Simulation summary

HSE run on SrMgBeAl2N4 (P2/m) finished: static dielectric constant = 15.2
HSE run on baddeleyite-type titanium(IV) oxide finished: static dielectric constant = 24.6; vs experiment: TiO2 (rutile, P42/mnm): static permittivity = 100 (298 K)
r2SCANh run on tetragonal Sn₅CdRh₄NbSc₄Li₅ (I4̄, tetragonal) finished: static dielectric constant = 35.2
PBE0 run on rhombohedral Ti₂ScNaO₆ (R3̄, rhombohedral) finished: static dielectric constant = 19.7
HSEsol run on orthorhombic SnZnAg₂Te₂S₂ (Fmm2, orthorhombic) finished: static dielectric constant = 11.2
PBEsol+U run on rhombohedral manganese hexafluorozirconate (R3̄, rhombohedral) (remark: relaxed again into space group Fm-3m, with a volume 22% larger than its try's) finished: static dielectric constant = 6.7
r²SCAN run on SiO2 (Cc) finished: static dielectric constant = 3.8; vs experiment: SiO2 (amorphous): static permittivity = 3.9 (298 K)
r2SCANh run on LiNbWO6 (R3) finished: static dielectric constant = 18.1
r2SCAN+U run on RhVO4 (P43) finished: static dielectric constant = 29.7
r2SCANh run on rhombohedral ZnMg₃Si₃As₆Te (R3, rhombohedral) finished: static dielectric constant = 10.6
r²SCAN run on orthorhombic Sc₃O₄F (Cmcm, orthorhombic) finished: static dielectric constant = 11.6
r²SCAN run on MgSi2O5 (P2/c) finished: static dielectric constant = 4.2